Computed values

With PBEsol ΔSCF on r2SCAN geometries, we obtain for a Hf atom (bonded to 5 O at 1.97 to 2.28 Å and 1 N at 2.28 Å; 2.3 Å into the monoclinic HfO2(010) from the electrode's outer plane) in a stack of monoclinic HfO2(010) slab contacted on both sides by TiN(001) (remark: atoms' shifts narrowly missed their lab check; one small model of the interface; the stack has a lower, rebuilt form; a final state screened by an electron from the metal, up to 1 eV under the poorly screened one; the oxide's binding energies are probably too high) an E_B^F(Hf 4f, solid) − E_B^V(Hf 4f, HfF4 gas) of -8.81 eV.